Within PBEsol, a neutral C vacancy (site 1 of 2) in V8GaC4 (P-1) (26-atom cell) is found to have a density of states within about 0.4 eV of the Fermi level of 0.789 states/eV per atom.

A Ga<sub>Sn</sub> center (next to 2 Si and 2 Sn) in triclinic Sn<sub>2</sub>GeSi<sub>11</sub> (#1) (1 out of 4) was studied in GFN1-xTB (tight binding), where its density of states within about 0.4 eV of the Fermi level equals 0.133 states/eV per atom.